Crystal & Symmetry & Method & Remark & Energy of mixing from SiC and SiGe in the P63mc structure [meV/atom] \\
\hline
Si4GeC3 & P3m1 & PET-MAD-S 1.6 (machine-learned potential) & doubtful: the cell and its end members may not have kept one structure & 291.0 \\